Simulation summary

Hg2SSe in R-3m / PET-MAD-S 1.6 (machine-learned potential) / shear modulus (Hill average): 15.26 GPa / Young's modulus (Hill average): 42.46 GPa / elastic constant C11: 89.29 GPa / elastic constant C12: 55.40 GPa / elastic constant C13: 50.30 GPa / elastic constant C33: 96.39 GPa
LiIn3 in Pm-3m, on the lattice of YIn3 / r2SCAN meta-GGA / shear modulus (Hill average): 8.27 GPa / Young's modulus (Hill average): 22.58 GPa / elastic constant C11: 45.00 GPa / elastic constant C12: 19.31 GPa / elastic constant C44: 6.11 GPa / Poisson's ratio (Hill average): 0.365
barium titanium tin oxide (Ba2TiSnO6) in Fm-3m / DFT-LDA / shear modulus (Hill average): 114.2 GPa / Young's modulus (Hill average): 282.3 GPa / elastic constant C11: 325.8 GPa / elastic constant C12: 104.2 GPa / elastic constant C44: 116.5 GPa
Zn2Hg2S3Te in P3m1 / Stillinger-Weber (force field) / shear modulus (Hill average): 25.11 GPa / Young's modulus (Hill average): 68.60 GPa / elastic constant C11: 127.8 GPa / elastic constant C12: 71.82 GPa / elastic constant C13: 64.99 GPa / elastic constant C33: 112.3 GPa
TiCsOSe in Pmm2 / MACE-MPA-0 (machine-learned potential) / shear modulus (Hill average): 7.73 GPa / Young's modulus (Hill average): 21.50 GPa
lutetium indium oxide (LuIn3O6) in R3 / SevenNet-0+D3(BJ) (machine-learned potential) / shear modulus (Hill average): 56.16 GPa / Young's modulus (Hill average): 150.4 GPa / elastic constant C11: 254.3 GPa / elastic constant C12: 142.4 GPa / elastic constant C13: 110.5 GPa / elastic constant C33: 191.1 GPa
potassium platinum hydride (K2PtH4) in I4/mmm / MACE-MPA-0 (machine-learned potential) / shear modulus (Hill average): 9.16 GPa / Young's modulus (Hill average): 23.92 GPa / elastic constant C11: 30.48 GPa / elastic constant C12: 16.81 GPa / elastic constant C13: 13.26 GPa / elastic constant C33: 36.88 GPa
magnesium gallium oxide (Mg2Ga2O5) in P21/m / SevenNet-l3i5+D3(BJ) (machine-learned potential) / shear modulus (Hill average): 47.24 GPa / Young's modulus (Hill average): 123.4 GPa / Poisson's ratio (Hill average): 0.306 / longitudinal speed of sound in a polycrystal: 6.407 km/s / transverse speed of sound in a polycrystal: 3.388 km/s / elastic Debye temperature: 492.2 K
GaAlPSb in R3m / MACE-MPA-0 (machine-learned potential) / shear modulus (Hill average): 28.97 GPa / Young's modulus (Hill average): 74.77 GPa / elastic constant C11: 101.3 GPa / elastic constant C12: 40.89 GPa / elastic constant C13: 32.83 GPa / elastic constant C33: 119.8 GPa
iron carbide (Fe3C2) in Pnma / MACE-MPA-0 (machine-learned potential) / shear modulus (Hill average): 105.3 GPa / Young's modulus (Hill average): 258.7 GPa / Poisson's ratio (Hill average): 0.228 / longitudinal speed of sound in a polycrystal: 6.144 km/s / transverse speed of sound in a polycrystal: 3.646 km/s / elastic Debye temperature: 600.3 K
Fe7Co intermetallic in Cmmm / MACE-MPA-0 (machine-learned potential) / shear modulus (Hill average): 101.5 GPa / Young's modulus (Hill average): 262.5 GPa / Poisson's ratio (Hill average): 0.293 / longitudinal speed of sound in a polycrystal: 6.632 km/s / transverse speed of sound in a polycrystal: 3.585 km/s / elastic Debye temperature: 522.8 K
Pb2GeSiO8 in Pmmm / SevenNet-l3i5 (machine-learned potential) / shear modulus (Hill average): 73.66 GPa / Young's modulus (Hill average): 190.0 GPa / Poisson's ratio (Hill average): 0.290 / longitudinal speed of sound in a polycrystal: 5.704 km/s / transverse speed of sound in a polycrystal: 3.103 km/s / elastic Debye temperature: 454.8 K